Calculations on rhombohedral BrCl2Cs in R-3m, #166 with HISS yield a calculated energy gap of 4.31 eV.
In experiments on CdSe (F-43m), the band gap is 1.7 eV (zincblende, 300 K). With DFT-r2SCAN, we obtain for zinc-blende CdSe in F-43m a calculated energy gap of 1.02 eV.
Calculations on rhombohedral ordered Sr0.5Ca0.5S in R-3m, #166 (+2% equibiaxial strain in (10-10)) with AM05 yield a calculated energy gap of 2.33 eV.
Calculations on rhombohedral AsCdGaS in R3m, #160 with DFT-HSE06 yield a calculated energy gap of 1.41 eV.
With DFT-HSE06, we obtain for tetragonal Au4HfMn in P4/mmm, #123 (P = 8 GPa) a calculated energy gap of 0.00 eV.
With HISS, we obtain for tetragonal CuFr5O2Te in P4/mmm, #123 a calculated energy gap of 1.92 eV.
With HSEsol, we obtain for cubic BC4CuN4 in P-43m, #215 (-4.5% [001] uniaxial strain) a calculated energy gap of 4.79 eV.
With DFT-HSE06, we obtain for rhombohedral InO8Rh3Sr2 in R3m, #160 a calculated energy gap of 3.03 eV.
With MN15-L, we obtain for cubic ordered Ge0.375Sn0.625 in P-43m, #215 a calculated energy gap of 0.00 eV.
Calculations on rhombohedral AlO3Sc in R3c, #161 with DFT-HSE06 yield a calculated energy gap of 6.65 eV.
Calculations on trigonal Ca3NbO9SrTa in P3m1, #156 with DFT-HSE06 yield a calculated energy gap of 4.54 eV.
With DFT-HSE06, we obtain for Na2ZrBr6 in Fm-3m a calculated energy gap of 3.62 eV.
Calculations on monoclinic Al2As3In2Sb in Cm, #8 with HLE17 yield a calculated energy gap of 0.59 eV.
Measurements on Al2Cu (Al2Cu type, I4/mcm) find a band gap of 0 eV (a metal, no gap). Calculations on orthorhombic Al2Cu in Pmmm, #47 with r2SCAN-L (remark: doubtful: it relaxed to a cell whose proportions differ from the given one's by over 8%) yield a calculated energy gap of 0.00 eV.
Calculations on tetragonal Ag2LaY3 in P4/mmm, #123 with TM yield a calculated energy gap of 0.00 eV.
With PBEsol+DMFT, we obtain for orthorhombic CMoSiW in Pmm2, #25 a calculated energy gap of 0.00 eV.